DFT results

4H-SiC, vanadium at the silicon position next to chlorine at the carbon position, on the quasi-cubic site of C and the quasi-cubic site of Si, net spin 3 μB at charge +1 and 2 μB at charge 0 by HSE06 (remark: the spin is unsure; depends on the cell's size; such values missed their lab check) → relaxation energy (charge +1, from the geometry of charge 0) 0.46 eV, Huang Rhys factor (charge +1, from the geometry of charge 0) 8.3, effective phonon energy (charge +1, along the +1/0 configuration coordinate) 49 meV, relaxation energy (charge 0, from the geometry of charge +1) 0.28 eV, Huang Rhys factor (charge 0, from the geometry of charge +1) 4.7, effective phonon energy (charge 0, along the +1/0 configuration coordinate) 47 meV